Calculated properties

Formula	Space group	Case	Functional	Result
C2 N3 Ta2 W3	P3m1, trigonal	+0.5% biaxial strain parallel to (0001)	GGA-PBE	average DOS within approximately ±0.2 eV of the Fermi level 0.172 states/eV per atom; strain energy Es 1.310 meV per atom; mean in-plane stress (negative in compression) 3.990 GPa
Cu2PbO2	C2/c	+2.25% shear strain between [001] and [010]	r²SCAN	me* 0.41 m₀